Computed values

wurtzite AlN (space group P63mc, #186), Br substituting for N, charge +2, defect conc. 1E20 cm-3, w/o free-carrier scattering; PBEsol (partly with r2SCAN force constants) + T-matrix and Boltzmann transport (remark: the same calculation in r2SCAN missed its lab check on dopants that give free carriers; the defect's scattering is probably a little low); lattice thermal conductivity at 300 K (perpendicular to c): 112 W/(m K); lattice thermal conductivity at 300 K (along c): 111 W/(m K)
zinc-blende AlAs, Cu substituting for Al, charge -2, defect conc. 1E20 cm-3, w/o free-carrier scattering; HSE06 (partly with r2SCAN force constants) + T-matrix and Boltzmann transport (remark: the same calculation in r2SCAN missed its lab check on dopants that give free carriers; the defect's scattering is probably a little low); lattice thermal conductivity at 300 K (free paths limited by boundaries to 20 nm): 6.80 W/(m K); lattice thermal conductivity at 300 K (free paths limited by boundaries to 100 nm): 14.3 W/(m K); lattice thermal conductivity at 300 K (free paths limited by boundaries to 1000 nm): 26.7 W/(m K)